{"compound": "cubic MnFeTi4O8", "space_group": "F-43m, No. 216", "method": "PBE", "remark": "doubtful: it includes the strain energy of another functional's geometry", "E_mix (ref. MnTi2O4 and FeTi2O4, both Fd-3m) [meV atom⁻¹]": -1.655}